Computed values

With r2SCAN+rVV10 shifted to the HSE06 gap, we obtain for Cs2Rb2OCl2 [I4/mmm] a n(0) of 1.62, a high-frequency dielectric constant ε∞ of 2.64, a refractive index at 589 nm of 1.67, a long-wavelength birefringence of 0.097, a 589 nm birefringence of 0.122 and a photon energy hν at the 1 per micron onset of direct absorption of 3.12 eV.